α-titanium (P6₃/mmc), (0001) surface orientation, [112̄0] transport direction, no grain boundaries, purely diffuse surface scattering by PBEsol + a Boltzmann size-effect model (remark: not checked against measurements; the lattice has imaginary phonons at 295 K in one or more functionals) → resistivity of a 5 nm wide square wire at 295 K 71.8 micro-ohm cm, resistivity of a 10 nm wide square wire at 295 K 59.8 micro-ohm cm, resistivity of a 20 nm wide square wire at 295 K 54.1 micro-ohm cm
Hf₂Si (dihafnium silicide) (I4/mcm), (110) single crystal, in-plane transport perpendicular to [001], fully diffuse surface scattering (p = 0) by r2SCAN + a Boltzmann size-effect model (remark: not checked against measurements; its bulk resistivity comes from a calculation that missed its lab check) → resistivity of a 5 nm wide square wire at 295 K 90.7 micro-ohm cm, resistivity of a 10 nm wide square wire at 295 K 62.5 micro-ohm cm, resistivity of a 20 nm wide square wire at 295 K 47.9 micro-ohm cm
β′-AgZn (Pm-3m), (001) top surface, current in that plane and perpendicular to [100], single crystal with fully diffuse surfaces by r2SCAN + a Boltzmann size-effect model (remark: not checked against measurements; its bulk resistivity comes from a calculation that missed its lab check) → resistivity of a 5 nm wide square wire at 295 K 19.3 micro-ohm cm, resistivity of a 10 nm wide square wire at 295 K 12.4 micro-ohm cm, resistivity of a 20 nm wide square wire at 295 K 8.92 micro-ohm cm
ScGe (Cmcm), (101) top surface, current in that plane and perpendicular to [10-1], single crystal with fully diffuse surfaces by r2SCAN + a Boltzmann size-effect model (remark: not checked against measurements; its bulk resistivity comes from a calculation that missed its lab check) → resistivity of a 5 nm wide square wire at 295 K 113 micro-ohm cm, resistivity of a 10 nm wide square wire at 295 K 70.8 micro-ohm cm, resistivity of a 20 nm wide square wire at 295 K 50.5 micro-ohm cm
gamma-titanium aluminide, Fuchs–Sondheimer p = 0, no grain-boundary scattering, averaged over orientations by RPBE + a Boltzmann size-effect model (remark: not checked against measurements; its bulk resistivity comes from a calculation that missed its lab check) → resistivity of a 5 nm wide square wire at 295 K 39.6 micro-ohm cm, resistivity of a 10 nm wide square wire at 295 K 29.8 micro-ohm cm, resistivity of a 20 nm wide square wire at 295 K 24.9 micro-ohm cm, resistivity of a 50 nm wide square wire at 295 K 22.1 micro-ohm cm
D022 Al₃Hf (I4/mmm), D0_22 structure, orientation-averaged, single crystal, diffuse surface scattering (p = 0) by RPBE + a Boltzmann size-effect model (remark: not checked against measurements; its bulk resistivity comes from a calculation that missed its lab check) → resistivity of a 5 nm wide square wire at 295 K 40.4 micro-ohm cm, resistivity of a 10 nm wide square wire at 295 K 25.4 micro-ohm cm, resistivity of a 20 nm wide square wire at 295 K 17.8 micro-ohm cm, resistivity of a 50 nm wide square wire at 295 K 13.2 micro-ohm cm
Al2Y (Fd-3m), (111) top surface, current along [10-1], single crystal with fully diffuse surfaces by r2SCAN + a Boltzmann size-effect model (remark: not checked against measurements; its bulk resistivity comes from a calculation that missed its lab check) → resistivity of a 5 nm wide square wire at 295 K 60.1 micro-ohm cm, resistivity of a 10 nm wide square wire at 295 K 44.7 micro-ohm cm, resistivity of a 20 nm wide square wire at 295 K 36.3 micro-ohm cm
RhB (rhodium monoboride) (P6₃/mmc), (112̄0) single crystal, in-plane transport perpendicular to [0001], fully diffuse surface scattering (p = 0) by r2SCAN + a Boltzmann size-effect model (remark: not checked against measurements; its bulk resistivity comes from a calculation that missed its lab check) → resistivity of a 5 nm wide square wire at 295 K 51.6 micro-ohm cm, resistivity of a 10 nm wide square wire at 295 K 30.3 micro-ohm cm, resistivity of a 20 nm wide square wire at 295 K 19.4 micro-ohm cm